## cubic Ta3Zn (Fm-3m)
DFT-r2SCAN results
volume per atom: 17.1 Å3/atom